Q: What does PBEsol ΔSCF on r2SCAN+rVV10 geometries give for a C atom (bonded to 2 F and C, and to O of the surface) of intact adsorbed hexafluorobutadiene on bare MgO(100) (coverage 0.71 per nm²) (remark: not checked against measurements; at best metastable, as a reacted form is lower; less sure, as electrons probably drifted into a level that the hole pulls down)?
A: The core-level C 1s binding-energy shift (relative to C bonded to 2 F and C in gaseous C4F6) is -0.90 eV.

Task: estimate the GGA-PBEsol result for zb-AlN:Be,Sn with Be on 16.7% and Sn on 16.7% of cation sites (stress-free, Al32Be8Sn8N48 SQS supercell, one configuration) (remark: not checked against measurements).
Answer: lattice constant a 4.406 Å

Task: estimate the harmonic transition-state theory on rev-vdW-DF2 result for the Si2H6* + Cl* → SiH3SiH2* + HCl* step on C54-structured TiSi2(131) with Si/Ti termination, Miller indices referred to axes a < b < c (remark: this method missed its lab check on barriers; only an estimate, as no saddle converged; a reactant or product has no intact minimum).
Answer: log10 of the forward rate constant in s⁻¹ (200 °C, per site at unit coverages) -9.6, log10 of the forward rate constant in s⁻¹ (300 °C, per site at unit coverages) -5.6 and log10 of the forward rate constant in s⁻¹ (400 °C, per site at unit coverages) -2.7

Q: What does HSE06 on r2SCAN+rVV10 geometries give for a free-standing (110) film of 12 cation layers cut from anatase (I41/amd) TiO2 (with 3 H2O taken up on each face per 25 Å² cell) (remark: not checked against measurements; some molecules are loosely bound and turn easily; sensitive to the arrangement of H; the k-mesh can miss a band edge)?
A: The electron affinity (from the bulk band edge, face with the higher vacuum level) is 3.28 eV and the electron affinity (from the bulk band edge, face with the lower vacuum level) is 3.22 eV.

Q: What does r2SCAN ΔSCF on r2SCAN+rVV10 geometries give for a Cl atom (bonded to Hf of the surface) of reacted HCl (split into Cl (on Hf) and H (on O)) on fluorinated (001) surface of monoclinic HfO2 with a bridging F coverage of 7.6 nm⁻² (surface coverage 0.95 nm⁻²) (remark: its lab check passed, but had no case like this; one of several forms of this termination; the surface is metastable, as it has a lower form; other products may be lower)?
A: The core-level Cl 2p3/2 binding energy (from the vacuum level of the adsorbate-free surface, calibrated to one measured line) is 203.67 eV.

Q: What does r²SCAN give for a Ga atom (bonded to 4 O; to 5 O without the defect; 2.20 Å from the defect) at an O vacancy (charge +2; the missing O was bonded to 2 In and 2 Ga; nearest metals Ga at 2.2 Å, In at 2.4 Å, In at 2.5 Å, Ga at 3.0 Å and Ga at 3.3 Å) in amorphous 2:3:1 indium-gallium-zinc oxide (remark: not checked against measurements; a learned potential made the glass; without the cell's charged background, about 0.2 eV higher per unit of positive charge; with the core hole its sign may differ)?
A: The initial-state Ga 1s binding-energy shift (relative to its element's mean in the defect-free film) is 0.29 eV and the initial-state Ga 1s binding-energy shift (relative to the same atom without the defect) is 0.07 eV.

Q: What does PBEsol ΔSCF on r2SCAN+rVV10 geometries give for a Si atom (in C4H11O2Si; bonded to H and 2 O, and to O of the surface) of the adsorbed product of the step O-Si(OEt)3* → O-SiH(OEt)2* + MeCH=O (earlier: Si(OEt)4 binds at O-H and loses OEt as EtOH) on (101) surface of α-cristobalite SiO2 with a single-silanol density of 4.9 nm⁻² (surface coverage 0.61 nm⁻²) (remark: not checked against measurements; the product may have lower forms)?
A: The core-level Si 2p3/2 binding-energy shift (relative to Si bonded to 4 O in gaseous Si(OEt)4) is 0.71 eV.

Q: What does rev-vdW-DF2 give for an ordered monolayer of the thiol C7H8S (R-SH → RS* + ½ H2, R = benzyl) on pristine RuAl(110) (remark: not checked against measurements; r2SCAN+rVV10's magnetism here may be an artefact; a small difference, which magnifies errors; at one density or more, a ring has leant over, and binds through its carbons)?
A: The reaction energy per added molecule (on going from 3.19 to 3.99 per nm², negative if favourable) is -1.5 eV.

Q: What does HSE06 on r2SCAN geometries give for an O atom (bonded to 2 In and 2 Zn at 1.98 to 2.24 Å) in amorphous In-Zn-O with In:Zn = 1:2 (sample 6, generated by quenching, no defect introduced) (remark: such values missed their lab check; a learned potential made the glass)?
A: The quadrupole coupling C_Q of ¹⁷O is 2.45 MHz.

Task: estimate the HSE06 on r2SCAN geometries result for a Ga atom (bonded to 4 O at 1.84 to 1.87 Å) in amorphous 1:1:4 indium-gallium-zinc oxide (sample 5, generated by quenching, no defect introduced) (remark: such values missed their lab check; a learned potential made the glass; the sign means little, as η is near 1).
Answer: quadrupole coupling C_Q of ⁷¹Ga 4.8 MHz

Task: estimate the optB88-vdW//rev-vdW-DF2 result for the reaction Al(C2H5)3* → Al(C2H5)2* + C2H5* on Al-terminated γ-TiAl(110) precovered with 3.7 N(CH3)2 per nm² (1.37 nm² cell) (remark: the same calculation in rev-vdW-DF2 missed its lab check on clean surfaces' barriers; the barrier may be far too high, as the path may not begin at the reactant's lowest pose; the layer rearranges into a higher form than its reference, and a lower one may exist; getting through the layer probably has a higher barrier).
Answer: energy of the transition state relative to the gas-phase reactant -0.08 eV

Q: What does rev-vdW-DF2 give for 4-layer GaS with AbbA CaaC BccB CbbC stacking (stacking sequence read from the bottom up, capital letters denote anions) (remark: not checked against measurements)?
A: The computed band gap is 1.75 eV.